DFT results

HfTiSe2Te2, free-standing 2D crystal, +2.4% in-plane uniaxial strain perpendicular to the shortest lattice vector; DFT-PBEsol; work function φ 5.04 eV
TaMoSe4, free-standing 2D crystal; DFT (LDA); work function φ 5.67 eV
MoReS2Se2, free-standing 2D crystal; DFT-r2SCAN (remark: doubtful); work function φ 4.15 eV
FeCrO4, free-standing 2D crystal, +1.5% in-plane uniaxial strain perpendicular to the shortest lattice vector; DFT-PBE; work function φ 7.02 eV